DFT results

When Co interstitial within a freestanding 2H-WS₂ monolayer is calculated with rev-vdW-DF2 (remark: the same atoms are lower as another defect; such values missed their lab check), the transition level above valence band (+2/+1) is -0.69 eV, the transition level below conduction band (+2/+1) is 2.55 eV, the transition level relative to the vacuum level (+2/+1) is -6.62 eV, the transition level above valence band (+1/0) is 0.21 eV, the transition level below conduction band (+1/0) is 1.65 eV and the transition level relative to the vacuum level (+1/0) is -5.72 eV.
When a Si dangling orbital (•Si≡Ge2Si) in the near-interface region of HfO₂/SiO₂ on (001)-oriented Si₀.₇₅Ge₀.₂₅ strained to the Si lattice (0.6 Å into the Si0.75Ge0.25 from interface 4, the lower (001) face of Si0.75Ge0.25 against SiO2, total charge 0, reaction: Si-H + H′2 → Si-H′ + HH′) is calculated with DFT-r2SCAN (remark: one path at one site in one model; only H's modes are counted; the same calculation in HSE06 missed its lab check), the zero-point correction to the forward barrier (with hydrogen) is -0.132 eV, the zero-point correction to the forward barrier (with deuterium) is -0.093 eV, the zero-point correction to the reverse barrier (with hydrogen) is -0.131 eV, the zero-point correction to the reverse barrier (with deuterium) is -0.093 eV, the zero-point correction to the reaction energy (with hydrogen) is 0.000 eV and the zero-point correction to the reaction energy (with deuterium) is 0.000 eV.
We ran r2SCAN+rVV10 on a surface Ir atom (bonded to 9 Ir, and to B of the adsorbate; 1.2 Å below the adsorbate-free surface's top heavy atom) beside reacted BH3 (split into B (on Ir and O), 2 × H (on Ir) and OH (with O from the slab, with no bond to the surface)) on Ir(111) with one fcc-bound O atom per four top-layer Ir atoms (2×2 periodicity) (adsorbate coverage of 0.98 per nm²) (remark: other products may be lower) and found that its shortest bond length Ir-Ir is 2.63 Å, its longest bond length Ir-Ir is 2.77 Å and its bond length Ir-B (to the adsorbate) is 2.17 Å.
When polar orthorhombic (Pca21) Hf0.5Zr0.5O2 with Sr on 3.12% of the cation sites and compensating vacancies on 1.56% of the O sites ((111) film at 0% biaxial strain, one quasi-random Zr16Hf15SrO63 cell) is calculated with r2SCAN+rVV10 (remark: not checked against measurements), the lattice constant a is 5.260 Å, the lattice constant b is 5.048 Å and the lattice constant c is 5.086 Å.
We ran rev-vdW-DF2//r2SCAN+rVV10 on the reaction O-H* + Mo(PhEt)2 → O-Mo(PhEt)(PhEt·H)* (Mo(PhEt)2 = bis(ethylbenzene)molybdenum) at a full inhibitor layer of acetylacetone (enol) (bound by Hacac + OH* → C5H7O2* + H2O; 3.6 per nm²) on amorphous Al₂O₃ with 7.2 OH per 100 Å² of surface (surface cell area 1.11 nm²) (remark: not checked against measurements; one patch of a glass that a learned potential made; the slab has a lower form) and found that its reaction energy (from the separated reactants to the adsorbed products) is 2.59 eV.
When the aqueous cleavage of the Si-O bond of SiF3-OSi(OH)3 (a cluster model of SiO2) by HF with HCl (3 further explicit waters, etchant at 1 mol/L, its parts already together, associative path) is calculated with ωB97M-V/C-PCM//B3LYP-D4 (remark: this method missed its lab check), the Gibbs energy of the fourth transition state relative to the separated reactants (Si-O breaks, 25 °C) is 31.1 kJ/mol and the Gibbs energy of the product complex relative to the separated reactants (25 °C) is 27.9 kJ/mol.
When a surface Si atom (bonded to 4 O, and to C of the adsorbate; 1.5 Å below the adsorbate-free surface's top heavy atom) beside intact adsorbed 1,3-dimethylimidazol-2-ylidene on dried a-SiO₂ slab with a free OH coverage of 1.4 nm⁻² and strained Si exposed at the surface (adsorbate coverage of 0.69 per nm²) is calculated with HSE06 ΔSCF on r2SCAN+rVV10 geometries (remark: its lab check passed, but had no case like this; one small patch, and a learned potential made the glass; the surface is metastable, as it has a lower form), the core-level Si 2p3/2 binding energy (from the vacuum level of the adsorbate-free surface, calibrated to one measured line) is 108.77 eV and the core-level Si 2p3/2 binding-energy shift (relative to the substrate's own line) is -0.09 eV.
When the aqueous [Cr(C₃H₄N₂)(H₂O)₅]³⁺ ion (octahedral, quartet, ligand bound by 1 ring N, protonated at ring N; ligand, in any protonation state: pyrazole) is calculated with B3LYP-D4/C-PCM with no outer waters, the O-H bond length of the most positive H is 0.975 Å, the zero-point energy is 526.6 kJ/mol and the coordination number of Cr is 6.
We ran RPBE on rescaled rev-vdW-DF2 geometries on substitutional Sb at the Ni site 0.3 Å below the Ni/Si-terminated NiSi(111) surface (axis convention b < a < c, Sb relaxes away from the substitutional site) (remark: the same calculation in rev-vdW-DF2 missed its lab check on pure metals; reference state: metastable, as a structure with a displaced host atom lies over 1 eV lower) and found that its segregation energy (from the like site 4.0 Å deep, negative if this site is favored) is -3.66 eV.
When the formation of IrH(CH₂CHCH₂)(NH₂)(CO)₂ from Ir(CH₂CHCH₂)(CO)₂ and NH₃ by gas-phase oxidative addition is calculated with PW6B95-D3(BJ)//ωB97X-D3(BJ) (remark: the same calculation in ωB97M-V missed its lab check on activation energies), the activation enthalpy at 298 K (from separated reactants, singlet path) is 145.8 kJ/mol.
When the gas-phase reaction GeMe3(iPr) → GeMe3 + iPr is calculated with ωB97M(2)//PBE0-D3(BJ), the bond dissociation enthalpy at 298 K is 317.0 kJ/mol.
When layered hexagonal (held flat) AlN with compensating vacancies on 2.08% of the cation sites and compensating vacancies on 2.08% of the N sites (stress-free, Al47N47 cell) is calculated with HSE06 on r2SCAN+rVV10 geometries (remark: not checked against measurements), the highest filled level relative to the wurtzite phase's (aligned at the anions) is -0.02 eV and the lowest empty level relative to the wurtzite phase's (aligned at the anions) is 0.20 eV.
When GaN with dual cation substitution by Mg (16.7%) and Ti (16.7%) in the layered-hexagonal (h-BN-type) phase, layers held planar (fully relaxed, single Ga₃₂Mg₈Ti₈N₄₈ SQS) is calculated with r2SCAN+rVV10, the volume per cation site is 22.29 Å³ and the c/a ratio is 1.332.
We ran LAK on r2SCAN geometries on an O atom (bonded to 3 Ga; 2.76 Å from the defect) at interstitial H (charge -1; as H on metal; nearest metals In at 1.8 Å, In at 2.0 Å, Ga at 3.3 Å, Ga at 3.4 Å and Ga at 3.5 Å) in amorphous In-Ga oxide (In:Ga = 3:1) (remark: such values missed their lab check; a learned potential made the glass; usually not the lowest form at this charge; includes a lasting rearrangement of the glass) and found that its quadrupole coupling C_Q of ¹⁷O is 5.00 MHz.
When the sodium–manganese neutral-atom pair in isolation (lowest state found, E_int/Vnn, with Vnn the nuclear repulsion energy) is calculated with scalar-relativistic r2SCAN (remark: not checked against measurements), the screening function (1.6 Å apart) is 0.00218, the screening function (1.8 Å apart) is 0.00130, the screening function (2 Å apart) is 0.000768, the screening function (2.2 Å apart) is 0.000432, the screening function (2.4 Å apart) is 0.000230 and the screening function (2.6 Å apart) is 2.67e-05.
We ran DFT-r2SCAN on an H atom (of a hydroxyl; nearest O at 0.985 and 1.85 Å; its O has In at 2.13 Å (which has 6 O), In at 2.16 Å (5 O), Ga at 2.28 Å (6 O)) at interstitial H (charge +1; as a hydroxyl; nearest metals In at 2.6 Å, Ga at 2.8 Å, In at 2.8 Å, Ga at 3.0 Å and Ga at 3.0 Å) in amorphous ternary oxide containing indium and gallium in a mole ratio of 1 to 1 (remark: such values missed their lab check, which had only other elements; a learned potential made the glass) and found that its quadrupole coupling C_Q of ²H is 0.231 MHz and its field-gradient asymmetry η is 0.03.
When a Ga atom (bonded to 5 O; 3.50 Å from the defect) at an O vacancy holding two H (charge +2; as one H on metal and a hydroxyl; the missing O was bonded to 3 Ga; nearest metals Ga at 1.8 Å, Ga at 1.9 Å, Ga at 2.2 Å, Ga at 2.8 Å and Ga at 2.9 Å) in amorphous Ga2O3 is calculated with LAK on r2SCAN geometries (remark: such values missed their lab check; a learned potential made the glass), the quadrupole coupling C_Q of ⁷¹Ga is 16.5 MHz.
When the gas-phase electron-impact dissociative ionization FeH₂(CO)₂ + e⁻ → FeH₂(CO)⁺ (rearranged) + CO + 2e⁻ is calculated with CCSD(T)//ωB97X-D3(BJ) (remark: not checked against measurements; some of this molecule's thresholds have a large triples correction), the thermochemical threshold energy at 0 K is 8.03 eV.
We ran DFT-r2SCAN on interstitial H near the interface of SiO2 on Si(110) (1.5 Å into the Si from interface 1, bonded to 2 Si at charge +1, bonded to 1 Si at charge -1) (remark: one site in one model; one charge is only metastable; its depth differs with its charge; the same calculation in HSE06 missed its lab check) and found that its transition level above valence band of Si (+1/-1) is 0.78 eV.
We ran optB88-vdW//rev-vdW-DF2 on scission of surface-bound BHOH into surface-bound BH and OH on Mo(111) (remark: the same calculation in rev-vdW-DF2 missed its lab check) and found that its activation barrier from the adsorbed reactant is 0.48 eV.
We ran r2SCAN ΔSCF on a hydrogen interstitial in wurtzite GaN [P6₃mc] (charge +1, atom: Ga with 4 N at 1.88 to 2.43 Å and 1 H at 1.91 Å, 1.9 Å from the defect) (remark: such values missed their lab check, which had only other elements) and found that its core-level Ga 2p binding-energy shift (relative to the perfect crystal) is 1.19 eV, its initial-state part of the Ga 2p shift (relative to the perfect crystal) is 1.31 eV and its final-state (screening) part of the Ga 2p shift (relative to the perfect crystal) is -0.12 eV.
We ran r2SCAN + Landauer transport on Cu substituting for Al at the Σ3 (112)[1-10] symmetric tilt grain boundary in CsCl-type RuAl (1.15 solute atoms per nm²) (remark: this method missed its lab check on pure metals' clean boundaries; a lower, rearranged form isn't counted; may not be converged) and found that its specific resistance added to the clean boundary's is 0.070 fΩ m², its specific resistance is 0.725 fΩ m², its mean electron reflection probability is 49.7 % and its Landauer conductance per area is 0.6849 ×10¹⁵ S/m².
When H_i at the 90° Ga-core Shockley partial in GaAs [F-43m] (Burgers vector 1/6⟨112⟩, line along ⟨110⟩, glide plane (111), core structure: glide set, with the double-period reconstruction, one defect per 16.0 Å of line) is calculated with DFT-r2SCAN, the distance from H to its nearest atom (in the bulk, charge +1) is 1.54 Å and the Löwdin charge of H (in the bulk, charge +1) is -0.03 e.
When an O atom (bonded to 1 In and 3 Zn; 3.00 Å from the defect) at an O vacancy holding two H (charge +2; as one H on metal and a hydroxyl; the missing O was bonded to 1 In, 1 Ga and 2 Zn; nearest metals Ga at 1.8 Å, Zn at 2.1 Å, In at 2.5 Å, Zn at 2.9 Å and Zn at 3.5 Å) in amorphous In-Ga-Zn-O (In:Ga:Zn = 4:2:3) is calculated with HSE06 on r2SCAN geometries (remark: such values missed their lab check; a learned potential made the glass), the quadrupole coupling C_Q of ¹⁷O is 1.94 MHz.
When a boron atom occupying a silicon lattice site in beta-Si₃N₄ (charge 0, spin 1/2, about Cs symmetry, nucleus: Si with 4 N at 1.73 to 1.76 Å, 3.25 Å from the atom with the most spin, mean of 2 alike) is calculated with DFT-HSE06, the net spin on the atom (in its Voronoi cell) is 0.000 electrons, the net p spin on the atom (in its PAW sphere) is -0.001 electrons and the net d spin on the atom (in its PAW sphere) is 0.001 electrons.
We ran detailed balance with unit sticking on r2SCAN+rVV10//rev-vdW-DF2 on SiFI3 adsorbed on Si-terminated PtSi(011) (axes b < a < c) (remark: the same calculation in rev-vdW-DF2 missed its lab check on binding energies; a pose with a barely broken bond is lower; some starts fell apart, so it may be short-lived) and found that its log10 of the desorption rate constant in s⁻¹ (200 °C) is 10.6, its log10 of the desorption rate constant in s⁻¹ (300 °C) is 11.7 and its log10 of the desorption rate constant in s⁻¹ (400 °C) is 12.4.
When the reaction HfCpCl3 → Hf(C5H5)Cl2* + Cl* (HfCpCl3 = trichloro(cyclopentadienyl)hafnium) at a full inhibitor layer of bis(dimethylamino)dimethylsilane (bound by SiMe2(NMe2)2 → SiC4H12N* + C2H6N*; 1.3 per nm²) on clean tungsten (110) surface (surface cell area 1.48 nm²) is calculated with rev-vdW-DF2//r2SCAN+rVV10 (remark: not checked against measurements), the transition-state energy (relative to the separated reactants) is 0.83 eV, the activation barrier (from the adsorbed state) is 1.31 eV and the reaction energy (from the separated reactants to the adsorbed products) is 0.61 eV.
When the mean line of the regular Al atoms inside the amorphous Al2O3 in a stack of amorphous Al₂O₃ on an amorphous SiO₂ substrate is calculated with HSE06 ΔSCF (remark: one small model of the interface), the core-level Al 2p binding energy (from the valence band maximum of amorphous Al2O3, calibrated to one measured line) is 72.06 eV.
When a Zn atom (bonded to 4 O; 3.52 Å from the defect) at an O vacancy (charge +2; the missing O was bonded to 2 In, 1 Ga and 1 Zn; nearest metals Zn at 1.9 Å, Ga at 2.0 Å, In at 2.4 Å, In at 2.6 Å and Ga at 3.3 Å) in amorphous In-Ga-Zn oxide (In:Ga:Zn = 2:1:2) is calculated with LAK on r2SCAN geometries (remark: such values missed their lab check; a learned potential made the glass), the quadrupole coupling C_Q of ⁶⁷Zn is 33.9 MHz.
When a Ga atom (bonded to 5 O; 3.26 Å from the defect) at interstitial H (charge -1; as H on metal; nearest metals Ga at 1.6 Å, Zn at 2.0 Å, Ga at 2.8 Å, In at 3.0 Å and Ga at 3.3 Å) in InGaZnO₄ in the amorphous state is calculated with DFT-r2SCAN (remark: such values missed their lab check; a learned potential made the glass; usually not the lowest form at this charge; includes a lasting rearrangement of the glass), the quadrupole coupling C_Q of ⁷¹Ga is 24.6 MHz and the field-gradient asymmetry η is 0.19.
When a tungsten atom occupying a cadmium lattice site in zinc-blende CdS (each chemical potential set to the energy per atom of the pure element) is calculated with r2SCAN with HSE06 band edges (remark: not checked against measurements), the formation energy with Fermi level in mid gap is 2.12 eV and the most stable charge with Fermi level in mid gap is 2 e.
When the argon–lanthanum neutral-atom pair in isolation (lowest-energy state found, with respect to the isolated atoms) is calculated with scalar-relativistic LDA (remark: not checked against measurements), the interaction energy (1.2 Å apart) is 80.98 eV, the interaction energy (1.3 Å apart) is 56.01 eV, the interaction energy (1.4 Å apart) is 39.06 eV, the interaction energy (1.5 Å apart) is 27.18 eV, the interaction energy (1.6 Å apart) is 18.92 eV and the interaction energy (1.8 Å apart) is 9.126 eV.